Calculated properties

We ran DFT (PBEsol) on one Nb adatom on Si(111):H (one H on each surface Si) (not restricted to non-reactive adsorption) (remark: the same calculation in r2SCAN+rVV10 missed its lab check; it reacts with the surface, and a lower structure may well be missing; the program warned about an electronic state) and found that its adsorption energy relative to the isolated gas-phase atom (positive = exothermic) is 4.72 eV.